DFT results

## BiThNSe2 (space group P4/nmm)
r2SCAN+rVV10 results
shortest Th–N bond length: 2.35 Å
shortest Bi–Se bond length: 2.64 Å

## BaCePt2As2 (space group No. 164)
DFT (r2SCAN) results
mean atomic volume: 23.9 A^3/atom